Calculated properties

formula	system	functional	remark	result
bixbyite Y₂O₃	substitutional nitrogen impurity at the oxygen site (N_O), net magnetization 1 μB (q = +4), 2 μB (q = +3), metastable geometry for q = +3	DD-r2SCAN	it has rearranged away from the named sites; one charge is never the lowest (negative U); the host also self-traps holes; such values missed their lab check	vertical optical emission energy, defect to valence band, charge +3 before capture 2.40 eV; vertical photoionization energy for hole emission from charge state +4 4.61 eV
cubic BP	substitutional hydrogen impurity at the phosphorus site (H_P), 300 K, 1E20 defects/cm3, defect charge -1 e, 1 unpaired e⁻, H relaxed away from the ideal site, RTA solution without free-carrier scattering	r2SCAN + T-matrix and Boltzmann transport	this method missed its lab check on dopants that give free carriers; leaves out scattering by the defect's spin or reorientation	frequency below which phonons carry 50% of the heat 3.5 THz; phonon mean free path at 50% cumulative thermal conductivity 560 nm
amorphous In-Ga-Zn oxide (In:Ga:Zn = 2:3:1)	O atom (bonded to 3 Ga at 1.86 to 1.89 Å), defect-free, quenched sample 5	r²SCAN	such values missed their lab check; a learned potential made the glass	nuclear quadrupole coupling constant C_Q of ¹⁷O 4.45 MHz; EFG asymmetry parameter η 0.46
a-In₂O₃	O atom (bonded to 4 In; 2.70 Å from the defect) at an O vacancy with one H 2.6 Å away (charge -1; as H on metal; the missing O was bonded to 4 In; the metals nearest to the vacant site are In at 1.8 Å, In at 2.1 Å, In at 2.3 Å, In at 3.0 Å and In at 3.9 Å)	r²SCAN	not checked against measurements; a learned potential made the glass; it may ionize in a larger cell; metals trap two of the electrons, and in HSE06 such forms are almost never as stable as charge +1; without the cell's charged background, about 0.2 eV higher per unit of positive charge; with the core hole its sign may differ	initial-state O 1s binding energy relative to the average for oxygen in the defect-free film 0.39 eV; initial-state O 1s core-level binding energy shift relative to the same atom in the defect-free structure -0.11 eV